Calculated properties

When AgZrLaN [Cmcm] ((100)-plane biaxial strain: +2%) is calculated with r²SCAN, the lattice constant a is 3.463 Å, the lattice constant b is 20.05 Å, the lattice constant c is 4.643 Å, the density is 7.254 g/cm³, the mean distance to the nearest neighbour is 2.510 Å and the shortest distance from Zr to its first shell of neighbours is 2.254 Å.
When SnTi2HfS8 [P3m1] (at 1 GPa) is calculated with HSE06+D3, the lattice constant a is 3.506 Å, the lattice constant c is 23.36 Å, the density is 4.337 g/cm³, the mean distance to the nearest neighbour is 2.472 Å, the shortest distance from Hf to its first shell of neighbours is 2.505 Å and the longest distance from Hf to its first shell of neighbours is 2.506 Å.